With r2SCAN+rVV10, we obtain for Ca$_{5}$Po$_{4}$Se (Immm) an energy above the convex hull of 28 meV per atom, a cohesion energy of 4.10 eV atom⁻¹, a crystal density of 5.68 g/cm3 and a formation energy E$_{f}$ calculated with spin–orbit coupling (SOC) of -1.654 eV atom⁻¹.